Computed values

compound & symmetry & case & theory & third-order force as a percentage of the second-order force for classical thermal displacements & Γ_4ph as a percentage of Γ_total for heat-carrying phonons & coherence contribution to lattice thermal conductivity in percent \\
\hline
rhombohedral MgSiB2O6 & R-3, rhombohedral & for T = 600 K & r²SCAN & 15 & 7 & 6 \\
tetragonal Ca4As2S & I-42d, tetragonal & for T = 300 K & r²SCAN & 17 & 16 & 18 \\
tetragonal Ca3BaSe4 & P4/mmm, tetragonal & for T = 300 K & r2SCAN+rVV10 & 18 & 14 & 4 \\
HoIrGe2 & Immm & at 300 K & r²SCAN & 18 & 9 & 2 \\